When Lu2AlGaC2 (#6) is calculated with SG4, the mean atomic volume is 14.8 A^3/atom. When Sc5Co (#12) is calculated with PET-OMat-S (machine-learned potential), the polycrystalline shear modulus in the Voigt-Reuss-Hill approximation is 29.69 GPa, the Hill-averaged Young's modulus is 75.95 GPa, the Poisson's ratio (Voigt–Reuss–Hill average) is 0.279, the aggregate compressional wave velocity VP is 5.163 km s⁻¹, the transverse wave speed cT in a polycrystalline solid is 2.858 km s⁻¹ and the elastic Debye temperature θD is 340.4 K.